Simulation summary

formula, symmetry, method, remark, net moment [μB per atom]
Pt2NdSi2, No. 129, DFT-r2SCAN, 4f moments left out, 0.00
Sn15Cd16CrAs24P8, No. 1, r2SCAN+rVV10, -, 0.00
Ba11Sr4PdO16, I4/mmm, r2SCAN0, -, 0.00
cesium tetrafluoroborate, No. 62, DFT-r2SCAN, -, 0.00
NiCeTeO6, No. 102, r2SCAN+U, -, 0.00
ordered YTe0.5S0.5, No. 160, DFT-r2SCAN, -, 0.00
Mg16Sr7KO24, No. 8, PBE0, the magnetic order is undecided, 0.02
TcW12Sc7O48, No. 1, DFT-r2SCAN, the magnetic order is undecided, 0.03
AlNd5Te4, No. 87, r2SCAN+rVV10, 4f moments left out, 0.00
ZnErCsTe3, No. 63, r2SCAN+rVV10, 4f moments left out, 0.00
Co2CrTi3, No. 164, DFT-r2SCAN, -, 0.30
HfGe, Pnma, DFT-PBEsol, -, 0.00
In2GeSe4, No. 23, r2SCANh, -, 0.00
MoSCl, No. 216, r2SCAN+rVV10, -, 0.00
RuCa2Ge2, No. 12, r2SCANh, -, 0.00
SnPd3Sr3, No. 63, r2SCAN+rVV10, -, 0.00
Na2BrCl, R-3m, r2SCAN+rVV10, -, 0.00
Ga2Ni2Ge, No. 164, DFT-r2SCAN, -, 0.00
BeGd2CaO5, No. 33, DFT-r2SCAN, the magnetic order is undecided, 0.00
Hf4MgN5, No. 87, DFT-PBEsol, -, 0.00
Y4Ge2N, I4/mmm, DFT-r2SCAN, -, 0.00
SrGa2As2, P63/mmc, DFT-r2SCAN, -, 0.00
MgBi8Ca8K7Cl48, No. 1, HSEsol, the magnetic order is undecided, 0.01
NiMg3O4, No. 221, DFT-HSE06, -, 0.00
Sc3MnZn4Ag8F28, No. 6, r2SCANh, the magnetic order is undecided, 0.09
YNaSe2, No. 59, DFT-r2SCAN, -, 0.00
strontium selenogallate, No. 66, DFT-r2SCAN, -, 0.00
RhTi9Sc8B36, No. 166, DFT-r2SCAN, -, 0.00
RuCa2K3O6, No. 12, DFT-r2SCAN, -, 0.00
RhGd2Si3, No. 191, DFT-r2SCAN, -, 1.21
ordered Hg0.25Cd0.75Te, No. 121, HSEsol, -, 0.00
Sn2Au3La, No. 71, DFT-r2SCAN, -, 0.00